Task: estimate the DFT-PBEsol result for Ti4BO [P2/m, No. 10].
Answer: average distance from the B site to its 6 nearest neighbors 2.159 Å